Calculated properties

| crystal | symmetry | case | theory | result |
|---|---|---|---|---|
| USn | Pm-3m | - | rVV10 | mean atomic volume 27.1 Å^3/atom |
| rhombohedral molybdenum(IV) sulfide | - | strained +2.25% in shear between [11-20] and [0001] | r2SCAN+D3(BJ) | computed lowest direct bandgap 1.801 eV |
| WRu2Zn | Fm-3m | - | vdW-DF3-opt1 | density of states within about 0.2 eV of the Fermi energy 0.162 states/eV per atom; average Fermi velocity 4.841 10⁵ m/s; shear modulus (VRH average) 115.0 GPa; Young's modulus (Voigt–Reuss–Hill average) 303.6 GPa; c11 403.9 GPa; c12 217.9 GPa |
| La2TaNbO8 | P-1 | keeping the Lu2TaNbO8 lattice | DFT (PBEsol) | hole effective mass (harmonic mean over directions) 1.151 mₑ |